Calculated properties

Calculations on thermal ALD of Ni on Ni(111) using Ni(dmap)2 followed by H2 (doses: 10 Pa for 2 s then 100 Pa for 10 s, with 5 s purges, dmap: 1-dimethylamino-2-propoxide) with a mean-field microkinetic model on rev-vdW-DF2 (worse than guessing on published processes) (remark: this model missed its lab check; may miss an oxide, with no Hubbard U; the model has no sink for the precursor's carbon, so any that stays limits growth; no growth of Ni, with solid C favoured; that may be false, as this functional puts deposition too far uphill; not yet steady) yield a net Ni gain per ALD cycle at a substrate temperature of 100 °C of 0.050 atoms/nm².

With r²SCAN, we obtain for 3C-SiC (F-43m) with Zn on 1.56% of the C sites (7.6×10²⁰ cm⁻³) (periodic array of neutral dopants, at the undoped r2SCAN lattice, no spin-orbit coupling) (remark: not checked against measurements) a theoretical centroid of the minority-spin Zn p-derived in-gap level, measured from the valence band maximum of 1.80 eV, a theoretical minority-spin Zn p in-gap band minimum relative to the VBM of 1.55 eV, a theoretical highest energy of the minority-spin Zn p-like gap state above the top of the valence band of 2.07 eV, an occupation of the minority-spin Zn p level in the band gap of 52 % and a minority-spin Zn p gap-level weight on Zn of 28 %.

Calculations on a short-circuited TiN(111)/Hf0.5Zr0.5O2(001)/TiN(111) capacitor with a polar Pca2_1 film and N-terminated electrodes (8 cation planes thick, ordered alloy, rock-salt TiN strained to fit the film, abrupt single-domain model, polarization counted from cubic fluorite, with 1/2 O added for each outermost cation at its top interface, polarized toward the top interface) with r2SCAN+rVV10 (remark: not checked against measurements; an electrode reconstructed) yield an internal electric field along the film normal (positive along the polarization) of 2.3 MV/cm.

With PBEsol + a Boltzmann size-effect model, we obtain for LuCu2 (space group Imma) (averaged over orientations, single crystal with fully diffuse surfaces) (remark: not checked against measurements; its bulk resistivity comes from a calculation that missed its lab check) a 295 K resistivity of a square nanowire, 5 nm × 5 nm cross-section of 46.4 μΩ cm, a 295 K resistivity of a square nanowire, 10 nm × 10 nm cross-section of 32.3 μΩ cm, a 295 K resistivity of a square nanowire, 20 nm × 20 nm cross-section of 25.2 μΩ cm and a 295 K resistivity of a square nanowire, 50 nm × 50 nm cross-section of 21.1 μΩ cm.

Calculations on tungsten-doped anatase TiO2 (I41/amd), 3.12% Ti-site substitution, 9.1×10²⁰ cm⁻³ (periodic array of neutral dopants, at the undoped r2SCAN lattice, no spin-orbit coupling) with TASK on r2SCAN geometries (remark: not checked against measurements) yield a majority-spin energy shift due to doping of the lowest-lying state of the split conduction band bottom of -0.020 eV, a spectral weight of the lowest sublevel of the split conduction band edge (majority spin) of 91 %, a doping-induced shift of the second-lowest sublevel of the split conduction band edge (majority spin) of 0.270 eV and a majority-spin spectral weight of the second-lowest split conduction-band-edge level of 7 %.

Calculations on the Pt_Si-Bi_Si associate in diamond cubic silicon (space group No. 227) (charge 0, spin 1/2, about Cs symmetry, nucleus: Bi with 3 Si at 2.62 to 2.63 Å and 1 Pt at 2.65 Å, part of the defect, 2.65 Å from the atom with the most spin) with HSE (remark: the ground state is unsure; the isotropic part lacks core polarization) yield a ²⁰⁹Bi isotropic hyperfine coupling constant A_iso of 3573 MHz and an anisotropic ²⁰⁹Bi hyperfine constant b (A∥ = a + 2b) of 153 MHz.

With r²SCAN, we obtain for intergranular nickel diffusion along the Σ3(112)[1-10] symmetrical tilt boundary in fcc aluminum (remark: this method missed its lab check) an activation energy for diffusion along [1-10] (including any defect formation energy) of 0.94 eV.

Calculations on H2 adsorbed on F-precovered Mo(321) with 10.8 F atoms per nm² (1.11 nm² cell) with rev-vdW-DF2 (remark: a rough estimate, and no saddle) yield an adlayer penetration energy, referenced to the gas-phase molecule of 0.44 eV.

With HSE06-D3(BJ)//r2SCAN+rVV10, we obtain for the etch step (*O)SiF3 + CHF3(g) → *OCHF2 + SiF4(g) (CHF3 breaking the last Si-O back bond; once the site has reacted with 2 HF) on amorphous SiO2 with 4.1 F per nm² (at the Si that starts bonded to F at 1.56, F at 1.57, F at 1.57 and O at 1.60 Å, whose 1.60 Å bond breaks, 1.45 nm² cell) (remark: not checked against measurements; one patch of a glass that a learned potential made; one site of one small amorphous model; the surface is metastable, as it has a lower form) an adsorption energy ΔE_ads of the unreacted species (more negative = more strongly bound) of -0.25 eV, an overall reaction energy (isolated reactants to isolated products) of 0.15 eV, a ΔE on going from isolated reactants to isolated products at the preferred site among those tested of 0.03 eV and an E(adsorbed products) − E(separated reactants) of -0.12 eV.

With ωB97M-V/SMD//B3LYP-D4, we obtain for the aqueous cleavage of the Nb-O bond of NbO(OH)2-ONbO(OH)2 (a cluster model of Nb2O5) by acid hydrolysis with H3O⁺ (3 further explicit waters, etchant at 1 mol/L, hydrolysis) (remark: this method missed its lab check; the metal has fewer neighbors than in many solids, so may react far more easily than its film; the metal may hold too few waters; ωB97M-V's barriers on metals are below measured ones; forms with a further bridge, which can be much lower, were left out) a largest free energy barrier at 25 °C measured from the reactants or any preceding minimum of 29.9 kJ mol⁻¹ and a log10 of the Eyring rate constant per bond (s⁻¹) at 25 °C and 1 M etchant of 7.6.

With B2GP-PLYP-D3(BJ)//ωB97X-D3(BJ), we obtain for the gas-phase dissociative ionization e⁻ + W(CO)5(py) → W(CO)4(py) + CO⁺ + 2 e⁻ (py: pyridine) (remark: not checked against measurements) a 0 K thermochemical threshold energy of 15.91 eV.

With LC-ωPBE-D3(BJ)/SMD//B3LYP-D4, we obtain for the Ge(GeH3)F2-H + CH3CO3H reaction (Ge–H oxidation in water, Ge cluster model) (3 further explicit waters, etchant at 1 mol/L, multistep oxidation) (remark: this method missed its lab check; the change with temperature is unreliable; ωB97M-V's barriers for Ge and SiGe are far above those from measured etch rates) a log10 of the Eyring rate constant per bond (s⁻¹) at 80 °C and 1 M etchant of -10.4.

With r²SCAN, we obtain for Ga solute at the Σ13 (320)/[001] symmetrical tilt grain boundary of fcc Cu (most stable site, one solute atom per 0.69 nm²) a shortest Ga-Cu distance from the solute of 2.67 angstrom, a Bader charge of the Ga solute of 0.27 e and a V_Vor(Ga solute) of 13.8 Å3.

With HSE06 on r2SCAN geometries, we obtain for an O atom (bonded to 2 In and 2 Zn; 3.76 Å from the defect) at interstitial H (charge -1; as a hydroxyl; nearest metals Zn at 2.3 Å, Zn at 2.4 Å, In at 2.5 Å, Zn at 2.7 Å and Ga at 2.8 Å) in amorphous oxide with a metal composition of In:Ga:Zn = 5:1:3 (remark: such values missed their lab check; a learned potential made the glass; the structure isn't a minimum in HSE06; it may ionize in a larger cell; metals trap two of the electrons, and in HSE06 such forms are almost never as stable as charge +1; includes a lasting rearrangement of the glass; the sign means little, as η is near 1) a ¹⁷O quadrupolar coupling constant C_Q of -1.60 MHz.

Calculations on the gas-phase dissociative ionization e⁻ + Zr(SiH3)(NMe2)3 → Zr(NMe2)3 + SiH3⁺ + 2 e⁻ with PBE0-D3(BJ)//ωB97X-D3(BJ) (remark: not checked against measurements) yield a 0 K thermochemical threshold energy of 11.05 eV.

Calculations on Ti on Al's site (2.2 Å into the amorphous Al2O3 from the electrode's outer plane; nearest its centre are Ti at 0.0 Å, O at 1.8 Å and O at 2.0 Å) in a stack of amorphous Al2O3 between TiN(001) electrodes with 5.2 more O per nm² with PBEsol on r2SCAN geometries (remark: atoms' shifts narrowly missed their lab check; one small model of the interface; the stack has a lower, rebuilt form) yield an initial-state shift in the 1s binding energy of one oxygen atom caused by the defect centered 1.8 Å away of 1.02 eV, a mean initial-state O 1s core-electron binding energy shift (ΔCEBE) induced by the defect on 3 atoms lying 2.0 Å from its centre, the lower in value of 2 classes at that radius of 0.27 eV, a defect-induced O 1s core-level binding energy shift (initial-state approximation, single atom at 2.0 Å from the defect centre, higher-valued of 2 groups there) of 0.35 eV, an initial-state shift in the 1s binding energy of one nitrogen atom caused by the defect centered 2.3 Å away of 0.30 eV, an initial-state shift in the 2p binding energy of one aluminum atom caused by the defect centered 2.8 Å away of 0.28 eV and a defect-induced Al 2p core-level binding energy shift (initial-state approximation, single atom at 3.0 Å from the defect centre, lower-valued of 2 groups there) of 0.09 eV.